Computed values

crystal & system & functional & remark & Arrhenius activation energy for molecular desorption (250 °C) [eV] & log10(k_des/s⁻¹) for molecular desorption at 150 °C & log10(k_des/s⁻¹) for molecular desorption at 250 °C & log10(k_des/s⁻¹) for molecular desorption at 350 °C & log10(k_des/s⁻¹) for molecular desorption at 450 °C \\
\hline
AlN(0001), with NH2 on three in four of the top Al atoms and NH3 on the rest, carrying the product of N-H* + Ru(EtCp)(dmpd) → N-Ru(EtCp)* + Hdmpd & H2 adsorbed, 1.00 nm² cell & transition-state theory on HSE06-D3(BJ)//r²SCAN+rVV10 & not checked against measurements; the polar slab has an unscreened field; the precursor's own reaction is doubtful & 0.05 & 11.4 & 11.5 & 11.6 & 11.6 \\